crystal; symmetry; system; functional; result
monoclinic In3Ga3N2As4; #8; neutral arsenic vacancy (V_As) (site 1 of 3), 36-atom cell, from the pure elements; GGA-PBEsol; E_form 1.96 eV
monoclinic WP4(001); #15; 5.4 Å film; GGA-PBEsol; near-Fermi-level density of states (DOS, window half-width ≈ 0.2 eV) 0.501 states/eV per atom